{"compound": "Sc₄AuSeS₂", "space_group": "P2/m, #10", "system": "neutral Se vacancy, 32-atom simulation cell, with respect to the elemental phases", "method": "mBEEF", "remark": "doubtful: it includes the strain energy of another functional's geometry", "formation energy [eV]": 3.6}
{"compound": "Ag₆Al", "space_group": "R-3, #148", "method": "PBEsol", "bulk modulus [GPa]": 119}
{"compound": "Ta₃V₄Sn", "space_group": "P4/mmm, #123", "system": "neutral Sn-on-vanadium antisite defect, 32-atom simulation cell, with respect to the elemental phases", "method": "PET-OMAD-S (machine-learned potential)", "formation energy [eV]": 1.0}
{"compound": "Zr₂PtS₆", "space_group": "C2/m, #12", "method": "r2SCAN+D3(BJ)", "remark": "doubtful", "hole mass (harmonic mean over directions) [m_e]": 1.069}
{"compound": "(110) BaHg₂ surface", "space_group": "Imma, #74", "system": "10.8 Å thick film", "method": "PBEsol", "density of states within about 0.2 eV of the Fermi level [states/eV per atom]": 0.747}
{"compound": "NiCu4", "space_group": "I4/mmm", "system": "(101) surface, 7.4 Å film", "method": "r²SCAN", "work function [eV]": 4.6}
{"compound": "TaNbO₅", "space_group": "Cm, #8", "method": "PBEsol", "mean electron effective mass [m_e]": 0.74}
{"compound": "(010) Sc₂WBiO₈ surface", "space_group": "Cmmm, #65", "system": "3.4 Å thick film", "method": "r2SCAN+rVV10", "surface energy [J/m2]": 1.2}